Compound	Symmetry	Case	Functional	Result	measured
indium monosulfide	-	2D form, biaxial in-plane strain ε = +1.5%	DFT-PBEsol	VBM depth below vacuum 6.30 eV	-
tantalum dioxyfluoride	P4/mmm	-	DFT-PBEsol	calculated direct gap Eg,dir 2.430 eV	TaO2F (Pm-3m): optical gap 4.1 eV (powder, diffuse reflectance)